Simulation summary

removal of one iodine atom from an isolated C2F5I molecule to leave C2F5, parent molecule: pentafluoroiodoethane; r2SCAN-D4//ωB97X-D3(BJ) (remark: not checked against measurements); bond dissociation energy D_0 2.11 eV
freestanding HfO2 membrane with (100) faces and 6 cation layers, derived from the polar oIII polymorph (Pca2_1), polar c axis, +3% in-plane biaxial strain, unpassivated; r2SCAN+rVV10 (remark: not checked against measurements; it may have no barrier to the lower form; only metastable); effective CN in cation plane 1, numbered from the surface inward and averaged over both faces 4.9; effective CN in cation plane 2, numbered from the surface inward and averaged over both faces 5.9; effective CN in cation plane 3, numbered from the surface inward and averaged over both faces 6.1
initially bare α-Al2O3(0001), after replacing 2.9 O per nm² by 2 Cl each, reaction O(surface) + Cl2(g) → 2 Cl(surface) + 1/2 O2(g), 1.37 nm² cell; r2SCAN+rVV10 (remark: not checked against measurements); average reaction energy from zero to this coverage -0.93 eV
gaseous Rh(acac)(C2H4)2⁻, doublet, anion of: (acetylacetonato)bis(ethylene)rhodium; ωB97X-D3(BJ); minimum center–ligand bond length r(Rh–O) 2.217 Å; largest Rh–O separation between centre and ligand 2.338 Å; minimum center–ligand bond length r(Rh–C) 2.095 Å; largest Rh–C separation between centre and ligand 2.119 Å; C2H4-Rh-C2H4 angle 133 degrees; smallest C2H4-Rh-O angle 93 degrees
amorphous In-Ga-Zn oxide (In:Ga:Zn = 1:1:4), O atom (neighbours Zn at 1.95 Å (which has 5 O), Zn at 2.02 Å (4 O), Zn at 2.05 Å (4 O), In at 2.09 Å (5 O)), defect-free, quenched sample 3, 1 eV broadening, energy scale calibrated to ZnO's measured peak; r2SCAN with a full core hole (remark: such values missed their lab check; a learned potential made the glass); X-ray absorption onset E_onset at the O K edge (0.25 Mb criterion) 531.91 eV; centre of gravity of the oxygen K-edge X-ray absorption spectrum over 528–548 eV 538.61 eV; photon energy of the 1st of 3 absorption maxima at the oxygen K edge 535.2 eV; O K-edge absorption peak energy (2nd of 3 peaks) 542.0 eV; energy of the 3rd of 3 absorption maxima at the oxygen K edge 544.8 eV
bare RuAl(110), intact adsorbed SiH3Cl, coverage 1.00 per nm²; r2SCAN on r2SCAN+rVV10 geometries (remark: at best metastable, as a reacted form is lower); work function after adsorption 4.13 eV
the gas-phase dissociation AlMe2(nBu)⁺ → AlMe2 + nBu⁺ (rearranged); ωB97M-V//ωB97X-D3(BJ) (remark: not checked against measurements); energy of dissociation at 0 K 2.27 eV
In2O3 in the amorphous state, O atom (bonded to 4 In; 3.12 Å from the defect) at an O vacancy (charge +2; the missing O was bonded to 3 In; nearest metals In at 2.4 Å, In at 2.6 Å, In at 2.8 Å, In at 3.8 Å and In at 3.9 Å); DFT-r2SCAN (remark: such values missed their lab check; a learned potential made the glass); nuclear quadrupole coupling constant C_Q of ¹⁷O -3.83 MHz; EFG asymmetry parameter η 0.62
(0001)-oriented 4H-SiC whose topmost Si atoms each carry one chemisorbed H, reaction Mo(CO)6 → Mo(CO)5* + CO, 0.98 nm² supercell, gas pressure 10 Pa; transition-state theory on HSE06-D3(BJ)//r2SCAN+rVV10 (remark: r2SCAN+rVV10 missed its lab check on sticking probabilities; on the hexagonally stacked one of this polytype's two terraces; the saddle may be that of another motion); log₁₀ of the net reaction rate per surface site (s⁻¹) at 150 °C, side reactions ignored -11.8; log₁₀ of the net reaction rate per surface site (s⁻¹) at 250 °C, side reactions ignored -9.3; log₁₀ of the net reaction rate per surface site (s⁻¹) at 350 °C, side reactions ignored -7.6; log₁₀ of the net reaction rate per surface site (s⁻¹) at 450 °C, side reactions ignored -6.3
amorphous InGaZnO_x (In/Ga/Zn molar ratio 1/3/6), O atom (bonded to 1 In, 1 Ga and 1 Zn; 3.63 Å from the defect) at an O vacancy (charge +2; the missing O was bonded to 1 In, 1 Ga and 1 Zn; nearest metals Ga at 2.3 Å, Zn at 2.4 Å, In at 2.5 Å, Ga at 2.7 Å and Zn at 3.2 Å); DFT-r2SCAN (remark: not checked against measurements; a learned potential made the glass; without the cell's charged background, about 0.2 eV higher per unit of positive charge; with the core hole its sign may differ); ΔEB(O 1s, initial state) with respect to the pristine-film O average -0.08 eV; ΔEB(O 1s, initial state) with respect to the same site in the defect-free cell 0.17 eV
gas-phase ion-pair formation e⁻ + AsH2(OiPr) → AsH2⁻ + OiPr⁺ (rearranged) + e⁻; B2GP-PLYP-D3(BJ)//ωB97X-D3(BJ) (remark: not checked against measurements); thermodynamic energy threshold E_thr at 0 K 7.36 eV
electron-impact dissociative attachment of SeF5 gas forming SeF4 and F⁻; PBE0-D3(BJ)//ωB97X-D3(BJ) (remark: not checked against measurements); thermodynamic energy threshold E_thr at 0 K -1.92 eV
reaction of adsorbed SiH4 with adsorbed Cl to form adsorbed SiH3 and adsorbed HCl on the Si-terminated (112) surface of MoSi2 in the tetragonal structure; harmonic transition-state theory on r2SCAN+rVV10//rev-vdW-DF2 (remark: the same calculation in rev-vdW-DF2 missed its lab check on barriers); lg(kf/s⁻¹) at 200 °C, site-normalised, unit coverages -3.9; lg(kf/s⁻¹) at 300 °C, site-normalised, unit coverages -1.3; lg(kf/s⁻¹) at 400 °C, site-normalised, unit coverages 0.6; log10 of the reverse rate coefficient in s⁻¹ per surface site at 300 °C, for unit coverages of the reacting species 4.8
Al-Sc compound Al3Sc (Pm-3m), Nb substituting for Al at the (111) antiphase boundary, displacement vector 1/2[1-10]; PBEsol on rescaled r2SCAN geometries (VASP) (remark: not checked against measurements); ΔE_seg (site adjacent to the fault plane, nearest position, negative = segregation favored) -0.146 eV; segregation energy at the lowest-energy site near the fault (negative = bound) -1.317 eV
Ca-In compound CaIn (Pm-3m); DFT-PBEsol (remark: the lattice has imaginary phonons at 295 K in one or more functionals); lattice constant a 3.795 Å; vs measured: a = 3.856 Å (CsCl type)
diamond cubic Si (Fd-3m), defect pair of platinum at a substitutional site and boron at a substitutional site, charge 0, spin 1/2, about C3v symmetry, nucleus: Si with 4 Si at 2.36 to 2.37 Å, 5.77 Å from the atom with the most spin, mean of 3 alike; DFT-HSE06 (remark: the isotropic part lacks core polarization); ²⁹Si principal hyperfine coupling constant (smallest in magnitude) -4.18 MHz; middle principal silicon-29 HFC value by magnitude -4.37 MHz; largest-magnitude principal value of the ²⁹Si hyperfine tensor -8.53 MHz
a-Si3N4 surface bearing 4.3 NH2 groups and 4.3 NH groups per nm², Mo(CO)6 adsorbed on a full inhibitor layer of 1,2,4-triazole (bound by triazole + NH2* → C2H2N3* + NH3; 3.4 per nm²), less one molecule per cell,, supercell area of 1.16 nm²; ωB97M-V//r2SCAN+rVV10 (remark: not checked against measurements; one patch of a glass that a learned potential made; the slab has a lower form); adsorption energy of the intact molecule, negative when bound -0.79 eV
Ba + Lu system (two neutral atoms in free space), lowest state identified, atoms colliding head-on, vs. initial relative kinetic energy; scalar-relativistic ωB97M-V (remark: not checked against measurements); r_min(E = 1 eV) 2.546 Å; r_min(E = 3 eV) 2.252 Å; r_min(E = 10 eV) 1.917 Å; r_min(E = 30 eV) 1.601 Å; r_min(E = 100 eV) 1.274 Å; r_min(E = 300 eV) 1.002 Å
wurtzite AlN (P6_3mc), boron interstitial; DD-RSH-CAM (remark: a lower state may be missing; this method missed its lab check); trap level Et − Ev (-2/-3) 5.97 eV; trap depth Ec − Et (-2/-3) 0.43 eV
wurtzite AlN with Ca on 16.7% of the cation sites and Si on 16.7% of the cation sites, (0001) film at 0% biaxial strain, one quasi-random Al32Ca8Si8N48 cell, single domain; DFT (LDA) (remark: not checked against measurements); C11 308 GPa; C12 133 GPa; C13 108 GPa; C33 292 GPa; C44 89 GPa
S at the Σ11 (113)[1-10] symmetric tilt grain boundary in fcc Ir, substituted for Ir, areal solute concentration 1.17 atoms/nm²; PBEsol+SOC + Landauer transport (remark: the same calculation in r2SCAN missed its lab check on pure metals' clean boundaries; may not be converged); excess specific resistance relative to the clean boundary 0.054 fΩ m²; specific resistance (resistance × area) 0.382 fΩ m²; mean electron reflection probability 42.5 %; specific Landauer conductance (per unit area) 1.114 ×10¹⁵ S/m²
InAs (F-43m), interstitial H at the intrinsic stacking fault on (111), charge +1; PBEsol on rescaled r2SCAN geometries (VASP) (remark: not checked against measurements; uncertain by about 0.005 eV from the potential step across the fault); minimum segregation energy over sites in the planar fault, for the side of the polar fault on which the defect has the lower energy, negative if bound to the fault -0.040 eV
N on Se's site beside N on Se's site across the layer in free-standing monolayer 2H-WSe2; r2SCAN+rVV10 (remark: not checked against measurements); pair binding energy for neutral pair from neutral constituents (positive means attraction) -0.18 eV
coincidence interface of Ir(111) with Ti(0001), heterointerface cell of 16:13 surface cells at 13.9°, Ti lattice strained to fit by 2.7% and 2.7%; RPBE (remark: the same calculation in r2SCAN missed its lab check; an idealized interface; the interface's composition is only metastable); adhesion energy 4.88 J m⁻²
the reaction Ru(PhEt)(chd)* → Ru(PhEt)* + chd* on Ru(10-15), PhEt: ethylbenzene, chd: 1,3-cyclohexadiene; rev-vdW-DF2 (remark: this method missed its lab check); apparent activation energy relative to the gas-phase reactant -5.01 eV
CoCp2 adsorbed on amorphous InGaZnO4 with 6.9 OH per nm², coverage 0.86 per nm², intact; RPBE-D3//r2SCAN+rVV10 (remark: not checked against measurements; the gap nearly closes, so it's sensitive to the cell and method; one small patch, and a learned potential made the glass; the surface is metastable, as it has a lower form); adsorption energy, negative when adsorption is favourable -1.13 eV
gas-phase reaction Ti(NEt2)4 + H2O → Ti(NEt2)3(OH) + HNEt2; transition-state theory on r2SCAN-D4//PBE0-D3(BJ) (remark: not checked against measurements; the barrier from the reactants' complex may be much higher); log10(k_obs/s⁻¹) under pseudo-first-order conditions, 100 Pa co-reactant, 200 °C 1.0; log10(k_obs/s⁻¹) under pseudo-first-order conditions, 100 Pa co-reactant, 300 °C 1.1; log10(k_obs/s⁻¹) under pseudo-first-order conditions, 100 Pa co-reactant, 400 °C 1.1
a-Al2O3 dielectric layer contacted on both sides by W(110), interface number 2; DFT-r2SCAN (remark: one small model of the interface; the same calculation in HSE06 failed its lab check on electron barriers); ΦB,p at the metal/oxide interface 3.25 eV
anatase TiO2 (001), hydroxylated with 4.7 terminal OH per nm², at a HCl coverage of 1.6 per nm², cell area 1.28 nm²; rev-vdW-DF2//r2SCAN+rVV10; E_vac(modified) − E_vac(unmodified), each relative to the potential deep in the slab -0.14 eV
splitting of adsorbed TaF3 into adsorbed TaF2 and one fluorine adatom on the nitrogen-terminated (10-11) plane of epsilon-phase TaN; RPBE//rev-vdW-DF2 (remark: this method puts whole depositions too far uphill); ΔE_rxn (species adsorbed separately) -0.62 eV
bare (110) face of NiAl, C atom (in CO; bonded to O, and to Ni of the surface) of reacted Mo(CO)6 (split into C5MoO5 (on Al and Ni) and CO (on Ni)), surface coverage 1.08 nm⁻²; r2SCAN on r2SCAN+rVV10 geometries (remark: other products may be lower); C Bader charge (ground state) 0.88 e; Bader charge of C with the core hole (hole charge included) 0.20 e; ΔN_Bader of the adsorbate (core-hole state minus ground state, overestimates charge transfer) 1.11
MoCl2* + H* → MoCl* + HCl* step on the (321) surface of Mo; optB88-vdW//rev-vdW-DF2 (remark: the same calculation in rev-vdW-DF2 missed its lab check; the barrier may be far too high, as the path may not begin at the reactant's lowest pose; probably too high; only an estimate, as no saddle converged); activation barrier with respect to the separately adsorbed reactants 2.76 eV